Computed values

[r2SCAN] cubic double perovskite strontium aluminum tantalate: calculated bandgap energy = 4.18 eV
[r2SCAN] NaBa3NbO6 (R-3c): Fröhlich coupling constant α for electrons = 3.33, electron polaron binding energy Ep = 214 meV, electron effective mass including polaronic renormalisation = 2.4 mₑ, Fröhlich α (holes) = 6.62, average LO phonon energy = 61 meV
[HSE06] RbTbSe2 (R-3m, no. 166): electronic dielectric constant = 4.87, refractive index n = 2.21, birefringence = 0.244, below-gap reflectance = 0.142, electronic polarisability = 16.3 Å³ per formula unit
[r²SCAN + SOC] Ag2TiF6 (silver hexafluorotitanate) (P-31m, no. 162), conduction electrons (remark: The electrons are so heavy that they may hop rather than move in bands, which the calculation assumes): Seebeck coefficient α for a doping density of 1e+18/cm³ at 600 K = -876 uV/K, Seebeck coefficient α for a doping density of 1e+19/cm³ at 600 K = -678 uV/K, Seebeck coefficient α for a doping density of 1e+20/cm³ at 600 K = -480 uV/K, Seebeck coefficient α for a doping density of 1e+21/cm³ at 600 K = -280 uV/K
[r2SCAN] Ba3Al2Ge2 (Immm, no. 71): per-axis rms displacement of Ba atoms from equilibrium at 0 K = 0.042 Å, per-axis rms displacement of Al atoms from equilibrium at 0 K = 0.058 Å, per-axis rms displacement of Ge atoms from equilibrium at 0 K = 0.048 Å
[r²SCAN + SOC] KC6O3NH2Cl2 (P-1, no. 2): σ/τ (undoped, 900 K) = 0.00081 ×10¹⁸ per Ω m s
[r²SCAN+rVV10] La3Pt3Bi4 (I-43d, no. 220): per-axis rms displacement of La atoms from equilibrium at 298 K = 0.097 Å, per-axis rms displacement of Pt atoms from equilibrium at 298 K = 0.107 Å, per-axis rms displacement of Bi atoms from equilibrium at 298 K = 0.096 Å
[r²SCAN+U] CoTiTeO6 (P-31c, no. 163), at 300 K: force from third-order IFCs as % of that from second-order IFCs at classical thermal displacements = 13, percentage of the inverse lifetime of heat-carrying phonons due to four-phonon collisions = 6, 100 × κC/(κP + κC) = 5